Calculated properties

single W_Al defect 2.3 Å beneath the Al-terminated (001) surface of θ-CuAl₂
functional: rev-vdW-DF2
remark: this method missed its lab check on pure metals
formation energy of substitutional W on the Al site (referenced to the elemental solids): 1.48 eV
energy of segregation from the corresponding site 4.7 Å deep to this site (negative if favorable): 0.24 eV

Si(100)-(2×1), with one Cl on each dimer atom, surface Si atom (bonded to Cl and 2 Si, and to C of the adsorbate; 1.8 Å below the adsorbate-free surface's top heavy atom) beside reacted benzaldehyde (inserted into a surface Si-Si bond), coverage 0.85 per nm²
functional: r2SCAN+rVV10
remark: other products may be lower
d(Si–Cl): 2.04 Å
smallest bond length d(Si–Si): 2.34 Å
longest Si–Si bond length: 2.37 Å
Si(surface)-C(adsorbate) bond distance: 1.90 Å

Sc-doped wurtzite AlN with Sc on 25% of cation sites, filling adjacent (0001) planes one after another, stress-free conditions, Al₃₆Sc₁₂N₄₈ computational cell, concerted polarization reversal of the whole cell via the layered hexagonal geometry
functional: DFT-PBEsol
spontaneous polarisation along c, taken as half the switched charge: 122.6 μC/cm²

low-density a-InGaZnO₄ (ρ = 4.75 g/cm³), O vacancy (charge +1; the missing O was bonded to 3 In; nearest metals In at 2.0 Å, In at 2.2 Å, In at 2.3 Å, Ga at 3.3 Å and Ga at 3.7 Å)
functional: DFT-r2SCAN
remark: not checked against measurements; a learned potential made the glass; this form is never the stable one in HSE06
standard deviation of the full EPR spectrum due to In, Ga and H hyperfine splittings: 283.2 mT
standard deviation of the full EPR spectrum due to In, Ga and H hyperfine splittings excluding the largest-contributing nucleus: 58.4 mT
participation ratio (PR) of the spin density as a fraction of a roughly 170-atom cell: 0.053

wurtzite AlN with Zn on 16.7% of the cation sites and Ti on 16.7% of the cation sites, (0001) film at +2% biaxial strain, one quasi-random Al32Zn8Ti8N48 cell
functional: DFT-r2SCAN
remark: the same calculation in r2SCAN+rVV10 missed its lab check
electromechanical coupling coefficient k_t²: 13.6 %

the reaction chd* → cyclo[CH2CHCHCHCHCH]* + H* on Si-terminated TiSi(210) (axes b < c < a), chd: 1,3-cyclohexadiene
functional: RPBE//rev-vdW-DF2
remark: the reactant is unbound in this method, so this means little
activation energy from the adsorbed reactant: 0.77 eV

polar orthorhombic (Pca21) ZrO2 with Gd on 6.25% of the cation sites and compensating vacancies on 1.56% of the O sites, (001) film at +1% biaxial strain, one quasi-random Zr30Gd2O63 cell, lowest unconstrained path found for polarization reversal in 32 formula units
functional: HSE06 on r2SCAN+rVV10 geometries
remark: 4f levels left out
calculated electronic band gap (at the transition state): 5.47 eV

the gas-phase dissociative ionization e⁻ + AsHBr → AsBr + H⁺ + 2 e⁻
functional: ωB97M-V//ωB97X-D3(BJ)
remark: not checked against measurements
Eth (thermochemical, 0 K): 16.20 eV

4H-SiC (P63mc) doped with 3.8×10²⁰ cm⁻³ N (0.781% of the C sublattice), periodic array of neutral dopants, site beside 4 Si (hexagonal), at the undoped r2SCAN lattice, site symmetry 3m
functional: DFT-r2SCAN
remark: not checked against measurements; another form is close in energy, and other methods may prefer it
mean bond distance between the nitrogen atom and its first neighbours: 1.913 Å
distance from N to its closest neighboring atom: 1.911 Å
largest distance from N to a nearest neighbor: 1.917 Å
N off-centering distance: 0.00 Å
mean bond distance between the atom to be replaced and its first neighbours in the perfect host crystal: 1.886 Å
average linear lattice strain if the cell were allowed to relax: -0.027 %

Hf₀.₅Zr₀.₅O₂:Sr (Pca2₁, 3.12% cation-site substitution, 1.56% of O sites vacant for charge balance), fully relaxed at zero stress, one Zr₁₆Hf₁₅SrO₆₃ special quasirandom structure, uniform switching path that exchanges the polar and spacer layers
functional: DFT-PBEsol
remark: the same calculation in r2SCAN+rVV10 missed its lab check; real films switch at far lower fields
intrinsic Ec from the steepest slope of the path (forward): 10.9 MV/cm
ideal coercive field from the steepest point of the switching energy profile, backward: 10.1 MV/cm

4H-SiC, Hᵢ-v_C pair, global-minimum configuration found for each charge state
functional: DFT-r2SCAN
remark: not checked against measurements
transition level ε(+1/+3) measured from the VBM: 0.43 eV
pressure derivative of the (+3/+1) level position above the valence-band maximum: -6 meV/GPa
rate of change with pressure of EC − ET for the (+3/+1) level: 8 meV/GPa

cristobalite-like GeSe₂ (space group I-42d), point defect Oᵢ
functional: DD-RSH-CAM
remark: a lower state may be missing; the guest may have taken a host atom's site; this method missed its lab check
transition level ε(0/+2) measured from the VBM: 0.58 eV
transition level ε(0/+2) measured down from the CBM: 2.30 eV
transition level ε(−2/0) measured from the VBM: 2.28 eV
transition level ε(−2/0) measured down from the CBM: 0.60 eV